Formula	Symmetry	Case	Method	Result
AlSCl	R3m	uniaxial strain ∥ [11-20]: +1.6%	HSE06+D3	average volume per atom 24.1 Å3/atom
TlCdCrI6	P312	-	PBEsol	mass per unit volume 5.486 g/cm³; average nearest-neighbor distance 2.815 Å; unit-cell edge length a 7.350 Å; length of lattice vector c 7.312 Å; average I-site bond length (2 nearest neighbors) 2.833 Å
Rb3NiH6	Fm-3m	-	PET-OMat-S (machine-learned potential)	heat of formation -0.12 eV atom⁻¹
ZrVNi2Ge4	P4mm	-	PBEsol+DMFT	maximum long-time d-shell magnetic moment in the paramagnetic phase 0.508 μB; max. d-shell μ_inst 1.985 μB; mass enhancement m*/m 1.372